compound & space group & theory & remark & mixing enthalpy with respect to F-43m InP and F-43m AlP [meV atom⁻¹] \\
\hline
ordered Al0.5In0.5P & P-4m2 & r²SCAN+rVV10 & doubtful: it includes the strain energy of another functional's geometry & 12.78 \\
ordered Al0.75In0.25P & P-43m & MS2 & doubtful: it includes the strain energy of another functional's geometry & 11.81 \\